DFT results

[vdW-DF2] orthorhombic SiGe in Pmma, (001)-oriented surface, hydrogen-terminated film, 16.8 Å thick (remark: doubtful: it includes the strain energy of another functional's geometry): surface energy relative to the bulk and H2 molecules = 0.585 J/m²
[GGA-PBEsol] hexagonal-diamond germanium, (112̄0)-oriented surface, hydrogen-terminated film, 10.0 Å thick: surface energy relative to the bulk and H2 molecules = 0.376 J/m²